DFT results

Crystal	Symmetry	System	Method	Result
SrPdTeO6	P312	(0001) surface, ending in half a plane of Sr over 3 O, from the bulk band edges	r2SCAN	ionization potential 4.1 eV
monoclinic Y<sub>2</sub>NBr<sub>3</sub>	C2/m, No. 12	-	HSE06	calculated layer band gap 2.99 eV